DFT results

Q: What does DFT-PBEsol give for GaTa₄GeC₂ [P6̄m2, #187]?
A: The mean density of states in a window of roughly ±0.2 eV centred on EF is 0.369 states/eV per atom, the Hill-averaged shear modulus GH is 107.3 GPa, the VRH Young's modulus is 275.9 GPa, the single-crystal elastic constant C11 is 320.8 GPa, the single-crystal elastic constant C12 is 142.2 GPa and the single-crystal elastic constant C13 is 177.2 GPa.

Task: estimate the DFT-PBEsol result for LaCo₂ intermetallic [P6/mmm, #191].
Answer: mean density of states in a window of roughly ±0.2 eV centred on EF 0.995 states/eV per atom, ⟨vF⟩ 2.094 10⁵ m/s, degree of spin polarisation around EF -60.05 % and maximum atom-resolved spin moment 0.799 Bohr magnetons